Simulation summary

[r2SCAN+SOC] MgAg2GeTe4 [#121] (remark: doubtful: it includes the strain energy of another functional's geometry): E_form = -0.31 eV per atom
[r²SCAN] Cr5Fe3 [#65] (remark: doubtful: the run may have ended in a false, metastable or unconverged electronic or spin state): E_form = 0.19 eV per atom
[HSE06] Ca6Si2NF [#225]: E_form = -1.12 eV per atom
[MACE-MPA-0+D3(BJ) (machine-learned potential)] Rb2ZrCl6 [#87]: E_form = -2.19 eV per atom
[PET-OMat-S (machine-learned potential)] Zr2TiPd5 [#139]: E_form = -0.71 eV per atom
[HSE06] InGaS3 [#9]: E_form = -0.70 eV per atom
[GGA-PBEsol] Ni3Fe3Cu2 [Cmmm]: E_form = 0.05 eV per atom
[BEEF-vdW] WMoVSe6 [Cm], sheet, 1 layer (remark: doubtful: it includes the strain energy of another functional's geometry): E_form = -0.53 eV per atom
[PET-OMat-S (machine-learned potential)] FeCoB2 [#14]: E_form = -0.36 eV per atom
[PET-MAD-S 1.6 (machine-learned potential)] ZrTiGe [#189]: E_form = -0.81 eV per atom
[r²SCAN] ZrTi2Nb2N5 [#107]: E_form = -1.60 eV per atom
[PBEsol+D3(BJ)] SrCuBiS3 [P21/m] (remark: doubtful: it includes the strain energy of another functional's geometry): E_form = -1.09 eV per atom